Within r²SCAN+U, a (100)-oriented V4NbMg4P15O48 surface (P1) is found to have a surface energy of 0.92 J/m2.